Calculated properties

Formula & Case & Functional & Remark & Frozen-atom removal energy (to take neutral SiH far away with every atom frozen) [eV] \\
\hline
p(2×2)-reconstructed Si(100) slab (initially adsorbate-free, tilted dimers) with H added at a surface density of 5.1 nm⁻² & recoil ejection of SiH from the surface, kick along the outward normal to the group SiH as a whole, which has 3 Si-Si bonds to the surface and whose Si lies 1.39 Å below the highest atom, 1.18 nm² cell at 0 K & PBEsol on r2SCAN geometries & the same calculation in r2SCAN missed its lab check on differences between elements' cohesive energies & 7.03 \\